DFT results

[optB88-vdW//rev-vdW-DF2] COOH adsorbed on Ru(10-15) precovered with 1.2 chd per nm², 1.69 nm² cell, chd: 1,3-cyclohexadiene (remark: the same calculation in rev-vdW-DF2 missed its lab check on clean surfaces; the clean surface's cell may differ in width): coverage-induced change in adsorption energy from the clean surface (positive if weaker) = 0.05 eV